crystal  case  functional  remark  result
(101)-oriented α-cristobalite SiO2 with a single-silanol surface concentration of 4.9 × 10¹⁴ cm⁻²  C atom (in a molecule with no bond to the surface; bonded to 3 H and C; one of 2 alike) of intact adsorbed Et2S, adsorbed at an areal density of 0.61/nm²  r²SCAN+rVV10  -  interatomic distance between bonded C and H atoms 1.09 Å; C–C bond length 1.52 Å; height h above the top non-H atom of the adsorbate-free slab 2.0 Å
hydroxylated (0001) surface of α-Al2O3 with OH coverages of 5.1 nm⁻² (terminal) and 5.1 nm⁻² (bridging)  C atom (in C9H17N2Zr; bonded to H, 2 C and Zr; one of 5 alike) of the adsorbed product of the step O-H* + ZrCp(NMe2)3 → O-Zr(C5H5)(NMe2)2* + HNMe2, adsorbed at an areal density of 0.73/nm²  r²SCAN+rVV10  the product may have lower forms  interatomic distance between bonded C and H atoms 1.08 Å; min. C-C bond distance 1.41 Å; maximum C–C bond length 1.42 Å; interatomic distance between bonded C and Zr atoms 2.55 Å; height h above the top non-H atom of the adsorbate-free slab 2.2 Å
surface-hydroxylated anatase TiO2(001) (4.7 OH_t/nm²)  C atom (in C2H6Al; bonded to 3 H and Al; C-Al 1.95 Å) of the adsorbed product of the step O-H* + AlMe3 → O-AlMe2* + CH4, adsorbed at an areal density of 0.78/nm²  r²SCAN+rVV10  the real surface's full reconstruction is left out; the product may have lower forms  interatomic distance between bonded C and H atoms 1.09 Å; height h above the top non-H atom of the adsorbate-free slab 1.8 Å
fluorinated monoclinic HfO2(-111), with 18.3 F per nm²  C atom (bonded to 3 H and C; C-C 1.50 Å) of intact adsorbed Si(OEt)4, coverage 0.76 per nm²  r²SCAN+rVV10  the surface is metastable, as it has a lower form; a bond of the surface opens  interatomic distance between bonded C and H atoms 1.09 Å; height h above the top non-H atom of the adsorbate-free slab 2.6 Å